Within r2SCAN on HSE06 geometries, Ti on Hf's site in HfO2 (space group Pca21) (charge +1, spin 1/2, about C1 symmetry, nucleus: O with 2 Hf at 2.13 to 2.26 Å, 1 Ti at 2.14 Å and 1 O at 2.29 Å, with the most spin) (remark: a lower, rearranged state exists; the electron may be partly the host's own) is found to have a nuclear quadrupole coupling constant of ¹⁷O of -7.86 MHz and a spin-up minus spin-down electron count in the atom's Voronoi cell of 0.536 electrons.